First-principles data

We ran DFT-r2SCAN on LaRu3Si2 in #191 and found that its elastic shear modulus is 109 GPa and its Young's modulus is 272 GPa.

We ran r2SCAN+rVV10 on Cl2S2SnZn in #164 and found that its elastic shear modulus is 17 GPa and its Young's modulus is 44 GPa.

We ran DFT-r2SCAN on CuNiTe in #129 and found that its elastic shear modulus is 36 GPa and its Young's modulus is 98 GPa.

When CO2Sc3 in #12 is calculated with DFT-r2SCAN, the elastic shear modulus is 132 GPa and the Young's modulus is 317 GPa.